Simulation summary

Li3Au3PAs in P3m1
functional: PBE
computed band gap E_g: 0.0 eV

3C-silicon carbide in F-43m, No. 216, -1.2% axial strain in the [001] direction
functional: PBE0
computed smallest valence-to-conduction band gap at the same k-point: 6.536 eV
measured: unstrained SiC (cubic, F-43m): smallest direct gap 6.0 eV (300 K)

MnS in P4/nmm, at 2 GPa
functional: PBE
net magnetization: 0.6 μB/atom

intermetallic Rh2AgCu3 in Pm, No. 6
functional: PBEsol
electronic DOS in a window of about ±0.2 eV centered on the Fermi energy: 0.833 states/eV per atom

Chevrel-phase NaMo6Se8, at 2 GPa
functional: BLYP
electronic DOS in a window of about ±0.4 eV centered on the Fermi energy: 0.551 states/eV per atom

Sb4N3F3 in C2/m, No. 12
functional: PBE+rVV10L
remark: doubtful: the gap is so narrow that the bands may be inverted
effective mass of electrons: 0.37 m_e

B2NP in R3m, No. 160
functional: rSCAN
harmonic average of the effective mass of holes over crystal directions: 0.283 m_e

magnesium cadmium tin oxide (MgCdSn4O6) in P3m1, No. 156, with the lattice vectors of MgCdZn4O6
functional: PBE
average nearest-neighbor distance: 2.016 Å
average nearest-neighbor distance at the 4-coordinate Sn site: 2.162 Å

alpha-lithium nitride, under biaxial strain of -0.5% in the (0001) plane
functional: PBEsol
lowest zone-center optical phonon frequency (negative if imaginary): -104.8 1/cm

ordered WS1.25Se0.75 in Pm, No. 6, +3% biaxial strain in (001), no Poisson relaxation
functional: HSE06@PBE
computed band gap E_g: 1.0 eV

Li4SrSe2F2 in P4/mmm, No. 123
functional: PET-MAD-S 1.6+D3(BJ) (machine-learned potential)
remark: without LO-TO splitting
highest Γ-point phonon frequency: 463 1/cm

Na2YTe2F in Cmmm
functional: PBE
atomic volume: 29 Å^3/atom

PtBi4 in P4/nbm
functional: MACE-MPA-0 (machine-learned potential)
atomic volume: 29 Å^3/atom

In2Ga2P3Bi in Cm, No. 8
functional: PET-OMat-S (machine-learned potential)
isotropic shear modulus μ (Hill approximation): 26.35 GPa
Young's modulus E in the Hill approximation: 67.68 GPa

Cs2Ge2Br3I3 in Pmmm, No. 47, at 0.5 GPa
functional: HSE06@PBE
computed band gap E_g: 1.0 eV

hafnium titanium nitride (HfTi5N6) in P-1, No. 2
functional: PBE
remark: doubtful: it relaxed to a cell whose proportions differ from the given one's by over 8%; without LO-TO splitting
highest Γ-point phonon frequency: 626 1/cm

intermetallic DyRhIn5 in P4/mmm, No. 123
functional: PBEsol
atomic volume: 22 Å^3/atom

ordered Ge0.125Si0.875 in I-42m, No. 121, under biaxial strain of -1.5% in the (001) plane
functional: HSE06@PBE
computed band gap E_g: 0.9 eV

copper(I) oxide in Pn-3m, No. 224, under biaxial strain of +1.5% in the (001) plane
functional: PBE
E(ε) − E(0): 0.864 meV atom⁻¹

lithium aluminum tin oxide (LiAlSn2O6) in P4/mmm, No. 123
functional: SevenNet-0 (machine-learned potential)
lowest zone-center optical phonon frequency (negative if imaginary): -329.2 1/cm

intermetallic RuFe2Ni in P4/mmm, No. 123
functional: SCAN
net magnetization: 1.8 μB/atom

α-quartz silica
functional: r²SCAN+rVV10
remark: doubtful: it includes the strain energy of another functional's geometry
E_f: -3.1 eV per atom
measured: formation enthalpy -911.5 kJ/mol, or -3.149 eV/atom (low-temperature quartz, 298 K)

AlB5P6 in Cm, No. 8, +0.8% axial strain in the [100] direction
functional: HSE06@PBE
computed smallest valence-to-conduction band gap at the same k-point: 2.272 eV

lanthanum scandium nitride (La3Sc2N5) in C2/m, No. 12, +1.5% biaxial strain in (001), no Poisson relaxation
functional: PBEsol
remark: doubtful: the gap is so narrow that the bands may be crossed or inverted
computed smallest valence-to-conduction band gap at the same k-point: 0.122 eV